HSE06 predicts that a Li interstitial in AlN (in the q = +1 charge state) has an interatomic distance r between Li and its 4th–6th closest N atoms of 2.43 angstrom and a bond-stretching force constant k between Li and its 4th through 6th closest N atoms of -1.3 eV/Å².
PBEsol predicts that interstitial Li in wurtzite GaN (P63mc) (charge +1) has an interatomic distance r between Li and its 4th–6th closest N atoms of 2.58 angstrom and a bond-stretching force constant k between Li and its 4th through 6th closest N atoms of -0.8 eV/Å².
r²SCAN gives a Li interstitial in β-Si3N4 (in the q = +1 charge state) a nearest-neighbor Li–N distance (6 N atoms) of 2.44 angstrom.
PBEsol gives a Li interstitial in BN (F-43m, No. 216) (in the q = +1 charge state) a nearest-neighbor Li–N distance (4 N atoms) of 1.62 angstrom, a stretching force constant between lithium and each of its 4 nearest nitrogen atoms of 15.0 eV/Å², a nearest-neighbor Li–B distance (6 B atoms) of 1.89 angstrom and a stretching force constant between lithium and each of its 6 nearest boron atoms of 6.9 eV/Å².